First-principles data

r²SCAN+rVV10 run on Nb₂RuTe₆ in C2/m finished: ρ = 7.33 g cm⁻³, atomisation energy per atom = 4.36 eV per atom, DOS at the Fermi level = 0.196 per eV per atom
r²SCAN run on Mg3Cd2O5 in P21/m finished: formation energy per atom = -2.23 eV per atom
r²SCAN+rVV10 run on MgGe2As2 in I41/amd finished: net spin moment = 0.00 μB/atom
r²SCAN run on CaZrSe₃ in P2/m finished: formation energy per atom = -1.85 eV per atom
r²SCAN run on MnCo₇Al₆ in R-3 finished: average volume per atom = 11.3 Å^3/atom
r²SCAN run on Y2RuO6 in C2/c finished: average volume per atom = 12.6 Å^3/atom
r²SCAN run on Ni₃IrSb₈ in P2/m finished: theoretical energy band gap = 0.00 eV
r²SCAN+rVV10 run on CaNbSe₃ in R-3 finished: average volume per atom = 25.8 Å^3/atom
r²SCAN run on In₂WO₃ in P-1 finished: theoretical energy band gap = 0.37 eV
HSE run on HgCoS₂ in R3m finished: theoretical minimum direct band gap = 1.87 eV
r²SCAN+rVV10 run on Fe5AsN4 in Pmm2 finished: theoretical energy band gap = 0.00 eV
r²SCAN+rVV10 run on YCr2As3 in P21/m finished: average volume per atom = 19.1 Å^3/atom
r²SCAN+rVV10 run on TiO(NO3)2 in P-3 finished: ρ = 3.02 g cm⁻³, energy relative to the most stable decomposition products = 277 meV per atom, atomisation energy per atom = 4.36 eV per atom
r²SCAN+rVV10 run on ordered BeSnAs₁.₅P₀.₅ in C2, (210) surface finished: specific surface energy = 1.05 J/m^2
GGA-PBEsol run on Ta₄PtC₃ in P6₃/mmc finished: elastic shear modulus = 144.8 GPa, Young modulus = 375 GPa
r²SCAN+U run on CuFeO2 in I-4m2 finished: theoretical minimum direct band gap = 1.86 eV